DFT results

- NaTlSb2Se4 (#12), uniaxial strain ε = +2% along [001]: HSE06@PBE calculated band gap 0.43 eV
- Al3GaO6 (R-3), R-3 order with 50% unlike pairs: PBE+D3(BJ) (remark: doubtful: it includes the strain energy of another functional's geometry) formation energy -2.74 eV/atom
- Li2Ca2SbAs (#25), uniaxial strain ε = -1.2% along [100]: DFT (PBE) density of states within about 0.2 eV of the Fermi level 0.229 states/eV per atom, energy relative to the unstrained cell 0.900 meV/atom, uniaxial stress, positive in tension -0.716 GPa
- ordered Sn0.25Si0.25Ge0.5 (#122), uniaxial strain ε = +2% along [001]: DFT (PBE) (remark: without LO-TO splitting) highest zone-center phonon 365 cm-1
- KSbSe2 (#13), under biaxial strain of -3% in the (100) plane: HSE06@PBE calculated band gap 1.66 eV
- Cr11MnP6 (Imm2): DFT (PBE) lattice constant a 6.588 Å, lattice constant b 10.17 Å, lattice constant c 6.276 Å
- iron phosphate-II, under biaxial strain of -1% in the (001) plane: DFT (PBE) (remark: doubtful: the average over energy may be far from the value at the Fermi level itself, and can even change the other way) density of states within about 0.4 eV of the Fermi level 0.232 states/eV per atom, spin polarisation near the Fermi level -18.04 %
- Al4SnO8 (aluminum tin oxide) (#12), under biaxial strain of -0.75% in the (001) plane: DFT (PBEsol) longest distance from Al to its first shell of neighbours 2.018 Å, strain normal to the (001) plane 0.468 %
- Cr3Ru3P2 (Pm), +2% biaxial strain in the (010) plane, other dimensions held: DFT (PBEsol) mean distance to the nearest neighbour 2.362 Å, shortest distance from Cr to its first shell of neighbours 2.303 Å, longest distance from Cr to its first shell of neighbours 2.953 Å
- Fe7Ru intermetallic (#229): DFT-LDA volume 10.9 Å³/atom
- ordered Si0.5Ge0.5 (#8), uniaxial strain ε = +1.5% along [100]: Tersoff (force field) energy relative to the unstrained cell 2.088 meV/atom, uniaxial stress, positive in tension 2.117 GPa
- AgIn2 intermetallic (#191): PET-OMAD-S (machine-learned potential) formation energy 0.14 eV/atom